ωB97M-V/C-PCM//B3LYP-D4 gives the aqueous-phase oxidation of GeH<sub>2</sub>(OH)-TeGeH<sub>3</sub> (a model cluster for GeTe) with Br<sub>2</sub> at the Ge-Te bond (microsolvated by 3 additional H2O, etchant at 1 M, multistep oxidative route, not the lowest identified) (remark: this method missed its lab check; rough, as a constrained structure stands in for a saddle) an effective activation Gibbs energy at 25 °C (maximum rise above the lowest preceding minimum, reactants included) of 54.9 kJ/mol.
ωB97M-V/C-PCM//B3LYP-D4 gives Cl⁻-induced W–O bond scission in the WO<sub>3</sub> model cluster WO<sub>2</sub>(OH)-OWO<sub>2</sub>OH in water (explicit solvation by 3 extra H2O, etchant conc. 1 M, alternate mechanism to the lowest found, via initial addition of the new ligand to the metal) (remark: this method missed its lab check; the metal has fewer neighbors than in many solids, so may react far more easily than its film; the metal may hold too few waters; ωB97M-V's barriers on metals are below measured ones; forms with a further bridge, which can be much lower, were left out) an effective activation Gibbs energy at 25 °C (maximum rise above the lowest preceding minimum, reactants included) of 70.1 kJ/mol.
r²SCAN-D4/SMD//B3LYP-D4 predicts that the reaction of the silicon oxynitride model cluster Si(NH<sub>2</sub>)<sub>3</sub>-OSiH<sub>3</sub> with aqueous F⁻ to break the Si–O bond (3 extra explicit H2O, [etchant] = 1 M, associative pathway) (remark: this method missed its lab check) has an effective activation Gibbs energy at 25 °C (maximum rise above the lowest preceding minimum, reactants included) of 60.5 kJ/mol and a log10 of the per-bond transition state theory rate in s⁻¹ at 25 °C in 1 M etchant of 2.2.
LC-ωPBE-D3(BJ)/SMD//B3LYP-D4 gives the aqueous-phase oxidation of GeH(GeH<sub>3</sub>)(SiH<sub>3</sub>)-SiH<sub>3</sub> (a model cluster for SiGe) with H<sub>2</sub>O<sub>2</sub> at the Ge-Si bond (1 M etchant plus 3 more explicit water molecules, one-step oxidation channel, not the lowest channel identified) (remark: this method missed its lab check; ωB97M-V's barriers for Ge and SiGe are far above those from measured etch rates) an effective activation Gibbs energy at 25 °C (maximum rise above the lowest preceding minimum, reactants included) of 159.7 kJ/mol.
r²SCAN-D4/SMD//B3LYP-D4 gives the aqueous oxidation of the Ge-Si bond of Ge(OSiH3)2(SiH3)-SiH3 (a cluster model of SiGe under its native oxide) by peracetic acid (3 further explicit waters, etchant at 1 mol/L, an alternative to the lowest path found, one-step oxidation) (remark: this method missed its lab check; ωB97M-V's barriers for Ge and SiGe are far above those from measured etch rates) an effective activation Gibbs energy at 25 °C (maximum rise above the lowest preceding minimum, reactants included) of 50.5 kJ/mol.
r²SCAN-D4/SMD//B3LYP-D4 gives the aqueous cleavage of the Si-H bond of Si(OSiH3)(SiH3)(OH)-H (a cluster model of silicon with oxygen) by OH⁻ (3 extra explicit H2O, [etchant] = 1 M, associative pathway) (remark: this method missed its lab check) an effective activation Gibbs energy at 25 °C (maximum rise above the lowest preceding minimum, reactants included) of 40.3 kJ/mol and a log10 of the per-bond transition state theory rate in s⁻¹ at 25 °C in 1 M etchant of 5.7.
LC-ωPBE-D3(BJ)/SMD//B3LYP-D4 gives the aqueous Si(NH<sub>2</sub>)(OH)<sub>2</sub>-OSiH<sub>3</sub> + HF reaction (Si–O cleavage, silicon oxynitride cluster model) (explicit solvation by 3 further H2O, 1 mol dm⁻³ etchant, associative mechanism as an alternative to the lowest route found) (remark: this method missed its lab check) an effective activation Gibbs energy at 25 °C (maximum rise above the lowest preceding minimum, reactants included) of 86.3 kJ/mol.
DLPNO-CCSD(T)/CBS//B3LYP-D4 plus ωB97M-V/SMD solvation gives the Si-Si cleavage reaction between F⁻(aq) and the Si(SiH<sub>3</sub>)(OH)F-SiH<sub>3</sub> cluster model of silicon (explicit solvation by 3 further H2O, 1 mol dm⁻³ etchant, associative mechanism as an alternative to the lowest route found) (remark: this method missed its lab check) an effective activation Gibbs energy at 25 °C (maximum rise above the lowest preceding minimum, reactants included) of 48.8 kJ/mol.
ωB97M-V/SMD//B3LYP-D4 predicts that the cleavage of the Sn-O bond in Sn(OH)<sub>3</sub>-OSi(OH)<sub>3</sub> (a model cluster for Sn silicate) by aqueous HCl (microsolvated by 3 additional H2O, c(preassociated etchant) = 1 mol/L, entering ligand first adds to the metal center) (remark: this method missed its lab check; the metal has fewer neighbors than in many solids, so may react far more easily than its film; the metal may hold too few waters; ωB97M-V's barriers on metals are below measured ones; forms with a further bridge, which can be much lower, were left out) has an effective activation Gibbs energy at 25 °C (maximum rise above the lowest preceding minimum, reactants included) of 51.5 kJ/mol and a decadic logarithm of the Eyring–Polanyi rate per bond in s⁻¹ at 25 °C with the pre-formed etchant complex at 1 mol dm⁻³ of 3.8.
ωB97M-V/C-PCM//B3LYP-D4 gives the aqueous cleavage of the Si-N bond of Si(NH2)3-NHSiH3 (a cluster model of silicon nitride) by two HF (3 further explicit waters, etchant at 1 mol/L, its parts already together, an alternative to the lowest path found, associative path) (remark: this method missed its lab check; ωB97M-V's Si-N barriers are far below those from measured etch rates) an effective activation Gibbs energy at 25 °C (maximum rise above the lowest preceding minimum, reactants included) of 42.7 kJ/mol.
PBE0-D3(BJ)/SMD//B3LYP-D4 gives the aqueous cleavage of the Si-N bond of SiF3-N(SiH3)2 (a cluster model of silicon nitride) by HO2⁻ (keeping its O-O bond) (3 further explicit waters, etchant at 1 mol/L, associative path) (remark: this method missed its lab check; ωB97M-V's Si-N barriers are far below those from measured etch rates) an overall free-energy barrier ΔG‡ (25 °C, largest climb from the reactants or any earlier minimum, even an off-pathway one) of 73.7 kJ/mol and a log10 of the per-bond transition state theory rate in s⁻¹ at 25 °C in 1 M etchant of -0.1.
LC-ωPBE-D3(BJ)/SMD//B3LYP-D4 predicts that the aqueous cleavage of the Si-O bond of Si(OH)-O at a bridgehead of the cage Si(OSiH2O)3SiH (a cluster model of SiO2) by acid hydrolysis with H3O⁺ (3 extra explicit H2O, [etchant] = 1 M, associative pathway) (remark: this method missed its lab check; probably too high, as the hydronium must stay beside the bond) has an effective activation Gibbs energy at 25 °C (maximum rise above the lowest preceding minimum, reactants included) of 88.9 kJ/mol and a log10 of the per-bond transition state theory rate in s⁻¹ at 25 °C in 1 M etchant of -2.8.